DFT results

W2MoGe2Si4 (space group Fmm2), substitutional vanadium impurity at the tungsten site (next to 2 Ge and 8 Si), 1 out of 6 by r2SCAN → lattice constant a 4.584 Å, lattice constant b 7.936 Å, lattice constant c 13.73 Å, mean distance from the doped site to its 10 nearest neighbours 2.611 Å, change in volume per atom -0.579 %